Calculated properties

## OH-terminated α-cristobalite SiO2(101) with 4.9 single Si-OH groups per nm², band of the bend of OH bonded to Hf and Si (the lower in wavenumber of 2 such; one mode per cell) at the reacting site before the step Hf-O-H* + InMe3 → Hf-O-InMe2* + CH4 (earlier: HfCl4 binds at O-H and loses Cl as HCl, then H2O replaces the grafted group's Cl with OH, releasing HCl (three times)), cell area 1.6 nm²
rev-vdW-DF2 results
remark: not checked against measurements; less sure, as it couples to atoms that were held
infrared intensity (per cell, field normal to the surface): 27 km/mol